{"formula": "a-SiO2 (4.1 OH/nm²)", "case": "reaction Ru(tmm)(CO)3 → Ru(tmm)(CO)2* + CO (Ru(tmm)(CO)3 = tricarbonyl(trimethylenemethane)ruthenium) at a full inhibitor layer of phenol (bound by phenol + OH* → C6H5O* + H2O; 4.1 per nm²), less one molecule per cell,, 1.45 nm² cell, gas at 10 Pa", "xc": "transition-state theory on HSE06-D3(BJ)//r2SCAN+rVV10", "remark": "not checked against measurements; from a constrained structure, not a true saddle; one patch of a glass that a learned potential made; the constraint may raise the top; the slab has a lower form; with estimated vibrations", "log k (base 10, k in s⁻¹) for the surface reaction from the adsorbed state at 250 °C": -15.6}
{"formula": "pristine TiN(100)", "case": "(cyclopentadienyl)tris(dimethylamido)zirconium adsorbed, 1.16 nm² cell", "xc": "r2SCAN+rVV10", "remark": "crowded by its periodic images", "shortest distance from the molecule's Zr to the surface's N [Å]": 2.37, "shortest distance from the molecule's N to the surface's Ti [Å]": 2.25, "maximum relative elongation of the molecule's Zr–N bonds on adsorption [%]": 13, "net molecular charge in the adsorbed state (Bader partitioning) [e]": -0.39}